{"formula": "monoclinic β-Ga2O3 (C2/m) with 1.67% of the Ga atoms replaced by Mo (6.3×10²⁰ cm⁻³)", "case": "neutral dopant in a periodic supercell, site coordinated by 6 O, undoped r2SCAN lattice parameters, without SOC", "xc": "TASK on r2SCAN geometries", "remark": "not checked against measurements", "mean energy of the majority-spin Mo d level in the conduction band (above the valence band edge) [eV]": 6.68, "bottom of the majority-spin Mo d level in the conduction band (above the valence band edge) [eV]": 6.37, "top of the majority-spin Mo d level in the conduction band (above the valence band edge) [eV]": 6.99, "filling of the majority-spin Mo d level in the conduction band [%]": 0.0, "share on Mo of the majority-spin Mo d level in the conduction band [%]": 42}
{"formula": "In2O3:Mo (Ia-3, 6.25% of In sites, [Mo] = 1.9×10²¹ cm⁻³)", "case": "neutral dopant in a periodic supercell, site coordinated by 6 O, undoped r2SCAN lattice parameters, site symmetry -3, without SOC", "xc": "LAK on r2SCAN geometries", "remark": "not checked against measurements; another form is close in energy, and other methods may prefer it; dopant states pin the Fermi level, so the carrier count is an estimate", "mean energy of the majority-spin Mo d level in the conduction band (above the valence band edge) [eV]": 2.35, "bottom of the majority-spin Mo d level in the conduction band (above the valence band edge) [eV]": 2.23, "top of the majority-spin Mo d level in the conduction band (above the valence band edge) [eV]": 2.43, "filling of the majority-spin Mo d level in the conduction band [%]": 99, "share on Mo of the majority-spin Mo d level in the conduction band [%]": 78}
{"formula": "β-Ga2O3 (C2/m) with Mo on 8.33% of the Ga sites (3.2×10²¹ cm⁻³)", "case": "periodic array of neutral dopants, site beside 6 O, at the undoped r2SCAN lattice, no spin-orbit coupling", "xc": "TASK on r2SCAN geometries", "remark": "not checked against measurements", "mean energy of the majority-spin Mo d level in the conduction band (above the valence band edge) [eV]": 6.90, "bottom of the majority-spin Mo d level in the conduction band (above the valence band edge) [eV]": 6.18, "top of the majority-spin Mo d level in the conduction band (above the valence band edge) [eV]": 7.72, "filling of the majority-spin Mo d level in the conduction band [%]": 0.0, "share on Mo of the majority-spin Mo d level in the conduction band [%]": 53}